Within DFT (LDA), LiGa2Sn (Fm-3m, cubic) (remark: doubtful: it includes the strain energy of another functional's geometry) is found to have a ΔHf of -0.1 eV atom⁻¹.